Computed values

oxidative addition (OA) saddle point of the gas-phase reaction IrCl(CO)$_{3}$ + HI → IrHClI(CO)$_{3}$, S = 0 pathway | ωB97X-D3(BJ) | breaking iodine–hydrogen bond distance 1.84 Å | Mayer bond order of the breaking I–H bond 0.58 | distance between the Ir and I atoms of the bond being made 2.96 Å | Mayer bond order of the forming Ir-I bond 0.33 | distance between the Ir and H atoms of the bond being made 1.70 Å | Mayer bond order of the forming Ir-H bond 0.41